Computed values

* ordered AlP0.75As0.25 [I-42m]: DFT-LDA bulk modulus 85 GPa
* cubic perovskite SrSnO3, at 12 GPa: SevenNet-l3i5 (machine-learned potential) bulk modulus 198 GPa
* ordered HgS0.8Se0.2 [R3m]: Stillinger-Weber (force field) bulk modulus 65 GPa
* Fe-Co-Ni compound FeCo2Ni [Pmm2]: EAM (force field) bulk modulus 164 GPa
* Li2BiNbO6 [R-3]: DFT (PBE) bulk modulus 119 GPa
* In4TeSe2S [P3m1]: PET-OMat-S+D3(BJ) (machine-learned potential) bulk modulus 28 GPa
* VTiGe2 (vanadium titanium germanide) [Immm]: PET-OMat-S (machine-learned potential) bulk modulus 128 GPa
* Al3As2Sb [P3m1], on the lattice of Ga3As2Sb: DFT (PBEsol) bulk modulus 68 GPa
* Zn-Pb compound ZnPb2 [I4/mcm]: PET-OMAD-S (machine-learned potential) bulk modulus 48 GPa
* ordered GaTe0.75Se0.25 [P3m1]: PBE+D3(BJ) bulk modulus 28 GPa
* Cr-Fe-Ni-Cu compound CrFeNiCu [P4mm]: MACE-MPA-0 (machine-learned potential) bulk modulus 167 GPa
* FeSe (iron selenide) [Fm-3m], at 3 GPa: DFT (PBEsol) bulk modulus 91 GPa; vs experiment: FeSe (P4/nmm) at ambient pressure: bulk modulus 31 GPa (high-resolution neutron powder diffraction)
* Pb3Si5C4Ge4 [Pm]: PET-OMat-S (machine-learned potential) bulk modulus 68 GPa
* Ni3Au3Sn2 [Pmm2]: MACE-MPA-0 (machine-learned potential) bulk modulus 106 GPa
* KSnSb [P63mc]: PET-OMAD-S+D3(BJ) (machine-learned potential) bulk modulus 25 GPa
* Ti2Mo5CrN8 [P3m1]: PET-OMat-S (machine-learned potential) bulk modulus 310 GPa